{"compound": "gaseous OsCl4⁺", "system": "doublet, cation of: osmium tetrachloride", "method": "ωB97X-D3(BJ)", "Os-Cl distance (center to ligand) [Å]": 2.145, "smallest Cl-Os-Cl angle [degrees]": 107, "largest Cl-Os-Cl angle [degrees]": 113}